{"formula": "CsCl-type thallium bromide", "sg": "Pm-3m", "xc": "r2SCAN+rVV10", "ρ_calc [g/cc]": 7.68, "decomposition energy ΔEd (compound minus competing phases) [meV atom⁻¹]": -204, "cohesive energy [eV per atom]": 2.87, "measured": "density 7.57 g/cm³ (single crystal, 293 K), cohesive energy 111.5 kcal/mol, or 2.418 eV per atom (experimental atomization energy per formula unit)"}
{"formula": "cubic spinel zinc germanate", "xc": "DFT-PBE", "ρ_calc [g/cc]": 5.89, "decomposition energy ΔEd (compound minus competing phases) [meV atom⁻¹]": 85, "cohesive energy [eV per atom]": 4.10, "measured": "Zn2GeO4 (hexagonal, R-3): density 4.82 g/cm³"}
{"formula": "stannite copper zinc silicon sulfide", "sg": "I-42m", "xc": "DFT-r2SCAN", "ρ_calc [g/cc]": 4.05, "decomposition energy ΔEd (compound minus competing phases) [meV atom⁻¹]": -13, "cohesive energy [eV per atom]": 3.89, "measured": "Cu2ZnSiS4 (wurtz-stannite, Pmn21): density 3.968 g/cm³ (300 K, X-ray)"}
{"formula": "Ni2ScLuP2", "sg": "Pmn2_1", "xc": "DFT-r2SCAN", "ρ_calc [g/cc]": 7.65, "decomposition energy ΔEd (compound minus competing phases) [meV atom⁻¹]": 48, "cohesive energy [eV per atom]": 5.31, "electronic density of states at the Fermi level N(EF) [per eV per atom]": 0.06}
{"formula": "perovskite VSmO3", "xc": "DFT-PBE", "ρ_calc [g/cc]": 7.09, "decomposition energy ΔEd (compound minus competing phases) [meV atom⁻¹]": 4, "electronic density of states at the Fermi level N(EF) [per eV per atom]": 0.35, "measured": "density 7.03 g/cm³ (perovskite, from unit-cell volume)"}
{"formula": "Os4GdB4", "sg": "P4_2/n", "xc": "DFT-r2SCAN", "ρ_calc [g/cc]": 14.07, "decomposition energy ΔEd (compound minus competing phases) [meV atom⁻¹]": -20, "cohesive energy [eV per atom]": 7.23, "electronic density of states at the Fermi level N(EF) [per eV per atom]": 0.57}
{"formula": "PtNaAs", "sg": "P2_1/c", "case": "no spin", "xc": "DFT-r2SCAN", "ρ_calc [g/cc]": 7.80, "cohesive energy [eV per atom]": 3.80, "electronic density of states at the Fermi level N(EF) [per eV per atom]": 0.11}
{"formula": "TaW5BeGe", "sg": "Pmm2", "xc": "DFT-r2SCAN", "ρ_calc [g/cc]": 16.28, "decomposition energy ΔEd (compound minus competing phases) [meV atom⁻¹]": 200, "cohesive energy [eV per atom]": 6.87, "electronic density of states at the Fermi level N(EF) [per eV per atom]": 0.28}
{"formula": "Sr2FeAlO5", "sg": "Ima2", "xc": "r2SCAN+U", "ρ_calc [g/cc]": 4.76, "decomposition energy ΔEd (compound minus competing phases) [meV atom⁻¹]": 3}
{"formula": "MgRh6As4", "sg": "P-6m2", "xc": "DFT-r2SCAN", "ρ_calc [g/cc]": 9.38, "decomposition energy ΔEd (compound minus competing phases) [meV atom⁻¹]": 26, "cohesive energy [eV per atom]": 4.73, "electronic density of states at the Fermi level N(EF) [per eV per atom]": 0.45}
{"formula": "FeTiAs", "sg": "P4/nmm", "xc": "r2SCAN+rVV10", "ρ_calc [g/cc]": 6.97, "decomposition energy ΔEd (compound minus competing phases) [meV atom⁻¹]": 18, "cohesive energy [eV per atom]": 5.00, "electronic density of states at the Fermi level N(EF) [per eV per atom]": 0.26}
{"formula": "V3GdTe6", "sg": "P-1", "xc": "r2SCAN+rVV10", "ρ_calc [g/cc]": 6.25, "decomposition energy ΔEd (compound minus competing phases) [meV atom⁻¹]": 83, "cohesive energy [eV per atom]": 4.18, "electronic density of states at the Fermi level N(EF) [per eV per atom]": 0.35}
{"formula": "CsI", "sg": "P63/mmc", "xc": "DFT-r2SCAN", "ρ_calc [g/cc]": 2.93, "decomposition energy ΔEd (compound minus competing phases) [meV atom⁻¹]": 66, "cohesive energy [eV per atom]": 2.68, "measured": "CsI (CsCl type, Pm-3m): density 4.51 g/cm³; CsI (Pm-3m): cohesive energy 2.743 eV per atom"}
{"formula": "B2 GaRu", "xc": "DFT-PBE", "ρ_calc [g/cc]": 10.22, "cohesive energy [eV per atom]": 4.96, "electronic density of states at the Fermi level N(EF) [per eV per atom]": 0.96}
{"formula": "LiDySe2", "sg": "R-3m", "xc": "r2SCAN+rVV10", "ρ_calc [g/cc]": 5.97, "decomposition energy ΔEd (compound minus competing phases) [meV atom⁻¹]": -64}
{"formula": "hexagonal diplatinum silicide", "xc": "DFT-r2SCAN", "ρ_calc [g/cc]": 15.89, "decomposition energy ΔEd (compound minus competing phases) [meV atom⁻¹]": 122, "cohesive energy [eV per atom]": 5.99, "electronic density of states at the Fermi level N(EF) [per eV per atom]": 0.18, "measured": "density 16.271 g/cm³ (β, Fe2P type, X-ray density)"}
{"formula": "YbHf2Ta3Ge3", "sg": "P4/nmm", "xc": "DFT-r2SCAN", "ρ_calc [g/cc]": 12.46, "decomposition energy ΔEd (compound minus competing phases) [meV atom⁻¹]": 31, "cohesive energy [eV per atom]": 6.17, "electronic density of states at the Fermi level N(EF) [per eV per atom]": 0.40}
{"formula": "NH4I7", "sg": "R3m", "xc": "DFT-r2SCAN", "ρ_calc [g/cc]": 2.39, "cohesive energy [eV per atom]": 2.08}
{"formula": "Ni3Zr", "sg": "R-3m", "xc": "DFT-PBE", "ρ_calc [g/cc]": 8.42, "decomposition energy ΔEd (compound minus competing phases) [meV atom⁻¹]": -35, "cohesive energy [eV per atom]": 5.60, "electronic density of states at the Fermi level N(EF) [per eV per atom]": 0.33, "measured": "Ni3Zr (P63/mmc): density 8.3 g/cm³"}
{"formula": "Ca2Cs3Br4Cl3", "sg": "I4/mmm", "xc": "DFT-r2SCAN", "ρ_calc [g/cc]": 3.31, "decomposition energy ΔEd (compound minus competing phases) [meV atom⁻¹]": 34, "cohesive energy [eV per atom]": 3.63}
{"formula": "SnHf2Ba3O9", "sg": "P6_3/mmc", "xc": "DFT-r2SCAN", "ρ_calc [g/cc]": 7.64, "decomposition energy ΔEd (compound minus competing phases) [meV atom⁻¹]": 63, "cohesive energy [eV per atom]": 6.38}
{"formula": "CuRuCe", "sg": "P4/nmm", "xc": "DFT-r2SCAN", "ρ_calc [g/cc]": 9.51, "cohesive energy [eV per atom]": 4.97, "electronic density of states at the Fermi level N(EF) [per eV per atom]": 0.89}
{"formula": "La3RbO4F2", "sg": "P-3m1", "xc": "r2SCAN+rVV10", "ρ_calc [g/cc]": 5.72, "decomposition energy ΔEd (compound minus competing phases) [meV atom⁻¹]": 51, "cohesive energy [eV per atom]": 6.32}
{"formula": "ThTl3", "sg": "Pm-3m", "xc": "DFT-r2SCAN", "ρ_calc [g/cc]": 12.66, "decomposition energy ΔEd (compound minus competing phases) [meV atom⁻¹]": -62, "electronic density of states at the Fermi level N(EF) [per eV per atom]": 0.62, "measured": "density 13.11 g/cm³ (L12, 298 K, X-ray powder diffraction)"}
{"formula": "MgK2I4", "sg": "Cmmm", "xc": "r2SCAN+rVV10", "ρ_calc [g/cc]": 3.23, "decomposition energy ΔEd (compound minus competing phases) [meV atom⁻¹]": 51, "cohesive energy [eV per atom]": 2.79}
{"formula": "CoMn2F6", "sg": "C2/c", "xc": "r2SCAN+U", "ρ_calc [g/cc]": 4.69}
{"formula": "Zn2MgS3", "sg": "Imm2", "xc": "DFT-r2SCAN", "ρ_calc [g/cc]": 3.38, "decomposition energy ΔEd (compound minus competing phases) [meV atom⁻¹]": 21, "cohesive energy [eV per atom]": 3.45}
{"formula": "MnOF2", "sg": "I4/mcm", "xc": "r2SCAN+U", "ρ_calc [g/cc]": 3.52, "decomposition energy ΔEd (compound minus competing phases) [meV atom⁻¹]": 268, "electronic density of states at the Fermi level N(EF) [per eV per atom]": 0.34}
{"formula": "Sm3BO3S3", "sg": "P-1", "xc": "DFT-r2SCAN", "ρ_calc [g/cc]": 5.77, "decomposition energy ΔEd (compound minus competing phases) [meV atom⁻¹]": -9}
{"formula": "Mn13Lu10C18", "sg": "I-43m", "xc": "DFT-r2SCAN", "ρ_calc [g/cc]": 8.97, "decomposition energy ΔEd (compound minus competing phases) [meV atom⁻¹]": -29, "cohesive energy [eV per atom]": 5.78, "electronic density of states at the Fermi level N(EF) [per eV per atom]": 0.12}
{"formula": "Ca4SbPO", "sg": "I4mm", "xc": "DFT-r2SCAN", "ρ_calc [g/cc]": 3.27, "decomposition energy ΔEd (compound minus competing phases) [meV atom⁻¹]": 5, "cohesive energy [eV per atom]": 4.32}
{"formula": "GaVO3", "sg": "R3c", "xc": "r2SCAN+U", "ρ_calc [g/cc]": 5.61}